orthorhombic KVO3·H2O (P212121) by r²SCAN -> mean surface energy of the equilibrium shape 0.34 J/m², share of the equilibrium shape on its main form of face 33 %, flatness of the equilibrium shape 1.08, elongation of the equilibrium shape 1.05, sphericity of the equilibrium shape 0.93, formation energy of a 5 nm particle -1.934 eV per atom
FeB-type HfSi (Pnma) by r²SCAN -> mean surface energy of the equilibrium shape 1.81 J/m², share of the equilibrium shape on its main form of face 38 %, flatness of the equilibrium shape 1.04, elongation of the equilibrium shape 1.18, sphericity of the equilibrium shape 0.92, formation energy of a 5 nm particle -0.608 eV per atom
hexagonal CsSc18Te21 (P-62m) by r2SCAN+rVV10 -> mean surface energy of the equilibrium shape 0.37 J/m², share of the equilibrium shape on its main form of face 64 %, flatness of the equilibrium shape 3.28, elongation of the equilibrium shape 1, sphericity of the equilibrium shape 0.71, formation energy of a 5 nm particle -1.279 eV per atom
triclinic PbHf2O5 (P-1) by r²SCAN -> mean surface energy of the equilibrium shape 0.70 J/m², share of the equilibrium shape on its main form of face 37 %, flatness of the equilibrium shape 1.43, elongation of the equilibrium shape 1.25, sphericity of the equilibrium shape 0.86, formation energy of a 5 nm particle -2.979 eV per atom
Cs2La4Te5 (P-3m1) by r2SCAN+rVV10 -> mean surface energy of the equilibrium shape 0.27 J/m², share of the equilibrium shape on its main form of face 57 %, flatness of the equilibrium shape 2.91, elongation of the equilibrium shape 1, formation energy of a 5 nm particle -1.515 eV per atom
rhombohedral YHf2NbC2N2 (R-3m) by r²SCAN -> mean surface energy of the equilibrium shape 1.54 J/m², share of the equilibrium shape on its main form of face 100 %, flatness of the equilibrium shape 1, elongation of the equilibrium shape 1, sphericity of the equilibrium shape 0.81, formation energy of a 5 nm particle -1.269 eV per atom
hexagonal ScNb3O6 (P63/mcm) by r²SCAN -> mean surface energy of the equilibrium shape 1.89 J/m², share of the equilibrium shape on its main form of face 34 %, flatness of the equilibrium shape 1.17, elongation of the equilibrium shape 1, sphericity of the equilibrium shape 0.95, formation energy of a 5 nm particle -2.773 eV per atom
hexagonal CaNiO3 (P6322) by r2SCAN+U -> mean surface energy of the equilibrium shape 1.04 J/m², share of the equilibrium shape on its main form of face 69 %, flatness of the equilibrium shape 1, elongation of the equilibrium shape 2.12, sphericity of the equilibrium shape 0.86, formation energy of a 5 nm particle -1.731 eV per atom
hexagonal Sr3Hf4Zn10 (P-6m2) by r2SCAN+rVV10 -> mean surface energy of the equilibrium shape 0.79 J/m², share of the equilibrium shape on its main form of face 62 %, flatness of the equilibrium shape 3.03, elongation of the equilibrium shape 1, sphericity of the equilibrium shape 0.74, formation energy of a 5 nm particle -0.077 eV per atom
WPt2 (Immm) by r²SCAN -> mean surface energy of the equilibrium shape 2.46 J/m², share of the equilibrium shape on its main form of face 41 %, flatness of the equilibrium shape 1.12, elongation of the equilibrium shape 1.01, sphericity of the equilibrium shape 0.92, formation energy of a 5 nm particle -0.043 eV per atom
inverse perovskite Ba3SiO by r2SCAN+rVV10 -> mean surface energy of the equilibrium shape 0.61 J/m², share of the equilibrium shape on its main form of face 62 %, flatness of the equilibrium shape 1.03, elongation of the equilibrium shape 1.04, sphericity of the equilibrium shape 0.92, formation energy of a 5 nm particle -1.297 eV per atom
trigonal Cs4Ca4La10Te15 (P-3m1) by r2SCAN+rVV10 -> mean surface energy of the equilibrium shape 0.31 J/m², share of the equilibrium shape on its main form of face 71 %, elongation of the equilibrium shape 1
orthorhombic LiNiVO4 (Imma) by r²SCAN -> mean surface energy of the equilibrium shape 1.03 J/m², share of the equilibrium shape on its main form of face 48 %, flatness of the equilibrium shape 1.03, elongation of the equilibrium shape 1.19, sphericity of the equilibrium shape 0.91, formation energy of a 5 nm particle -2.120 eV per atom
monoclinic TlV3O8 (P21/m) by r2SCAN+rVV10 -> mean surface energy of the equilibrium shape 0.42 J/m², share of the equilibrium shape on its main form of face 34 %, flatness of the equilibrium shape 2.01, elongation of the equilibrium shape 1.01, sphericity of the equilibrium shape 0.85, formation energy of a 5 nm particle -2.319 eV per atom
tetragonal RbBa2HfTaO7 (P4/mmm) by r²SCAN -> mean surface energy of the equilibrium shape 0.51 J/m², share of the equilibrium shape on its main form of face 65 %, flatness of the equilibrium shape 3.44, elongation of the equilibrium shape 1, sphericity of the equilibrium shape 0.70, formation energy of a 5 nm particle -3.133 eV per atom
HfTe2 (Fd-3m) by r2SCAN+rVV10 -> mean surface energy of the equilibrium shape 0.60 J/m², flatness of the equilibrium shape 1, elongation of the equilibrium shape 1, sphericity of the equilibrium shape 0.90, formation energy of a 5 nm particle -0.806 eV per atom